WPd<sub>9</sub>Zn<sub>2</sub> (P4/mmm, No. 123), Au<sub>Pd</sub> (site 3 of 4), dopant: Au, 5.56% by r2SCAN meta-GGA → DOS near E<sub>F</sub> (about ±0.4 eV) 0.579 states/eV per atom
CaMnAsH (P4/nmm, No. 129) by HSE06 hybrid DFT → calculated energy gap 0.00 eV
TaIrCo<sub>4</sub> (F-43m, No. 216), Rh<sub>Co</sub>, 1 out of 16 by HSE06 hybrid DFT (remark: doubtful: it includes the strain energy of another functional's geometry) → substitutional energy -0.53 eV
InGa4Te7 (Pmn21), Si substituting for Ga (site 2 of 2), 1 in 8 by PET-OMat-S (machine-learned potential) → substitutional energy 0.55 eV